Calculated properties

PBE0-D3(BJ) on r²SCAN+rVV10 geometries predicts that one Ne atom in organosilicate glass (SiCOH) with one methyl group to three Si (modelled as Si30C10O55H30) (at one cell's lowest site, centred 3.03 Å from the nearest atom of the undisturbed glass, closest contact Ne to O 3.04 Å) (remark: not checked against measurements; the glass is a bond-switching model) has an E_sol (vs. free gas, < 0 if bound) of -0.08 eV.
r²SCAN+rVV10 on r²SCAN geometries predicts that an interstitial metal atom, In, in a-SiN:H with hydrogen concentration of 20 at.% (charge state +3, EF at midgap, averaged over the lowest-energy site of each cell) (remark: not checked against measurements; the glass is a bond-switching model; the guest binds to a flaw of the glass in some cells) has a formation energy in the In-rich limit (bulk In reference) of 4.77 eV and an incorporation energy relative to an isolated In atom of 2.13 eV.
r²SCAN on r²SCAN+rVV10 geometries gives one H2 molecule in amorphous BN with sp² bonding (deepest energy well in a single cell, centered 2.88 Å from the closest atom of the undisturbed matrix, with a closest contact of 2.68 Å between H and N) (remark: not checked against measurements; the glass is a bond-switching model; for the intact gas, which may also react with the glass) an E_sol (vs. free gas, < 0 if bound) of -0.01 eV.
r²SCAN predicts that interstitial N in PtAl2 in Fm-3m (most stable site, N next to 4 Al and 1 Pt, N taken from NH3 with release of H2) (remark: not checked against measurements; a lower, broken-up form of the interstitial isn't counted) has a dissolution energy neglecting zero-point vibrations of 2.19 eV and a ZPE-corrected solution energy of 1.76 eV.